We ran r²SCAN on Hf₃Sn (Cmcm) and found that its electronic DOS in a window of about ±0.2 eV centered on the Fermi energy is 0.680 states/eV per atom.